First-principles data

compound, symmetry, system, functional, calculated energy gap [eV], lab value
Ag, Fm-3m, "(311) surface, 4.9 Å film", mBEEF, 0.0, "bulk Ag (Fm-3m): band gap 0 eV (a metal, no gap)"
Sc₂Au₄ZnGa intermetallic, R3̄m, "(101̄0) surface plane, t_film = 6.6 Å", DFT-HSE06, 0.0, -
Co₃PtNi₃ intermetallic, P6₃/m, "(101̄0) surface plane, t_film = 11.5 Å", DFT-r2SCAN, 0.0, -
strontium nickel germanide (Sr₂NiGe₂), C2/m, "(010) surface plane, t_film = 8.6 Å", DFT-HSE06, 0.0, -
NbPd₂ intermetallic, I4/mmm, -, SCAN+rVV10, 0.0, -
TaNb₂ intermetallic, Cmmm, -, DFT-r2SCAN, 0.0, -
zirconium titanium carbide (Zr₅TiC₆), C2/m, "(100) surface plane, t_film = 20.8 Å", DFT-r2SCAN, 0.0, -
RuAgCu₂ intermetallic, P3m1, -, DFT-HSE06, 0.0, -